the cyclo-C(CH3)N(CH3)SiN(CH3) adsorption structure on Co(0001) was studied in rev-vdW-DF2, where its d_min(C–Co), adsorbate C to surface Co equals 2.05 angstrom, its d_min(N–Co), adsorbate N to surface Co equals 2.01 angstrom, its d_min(Si–Co), adsorbate Si to surface Co equals 2.24 angstrom, its d(C–C) in the adsorbate equals 1.51 angstrom, its r_max(C–N), adsorbate-internal bonds equals 1.47 angstrom and its d(N–Si) in the adsorbate equals 1.87 angstrom.